PET-OMat-S (machine-learned potential) run on MoWCl6Br2 in Imm2, #44 (remark: doubtful: it includes the strain energy of another functional's geometry) finished: mixing energy relative to WCl3Br and MoCl3Br in the Immm structure = -5.362 meV per atom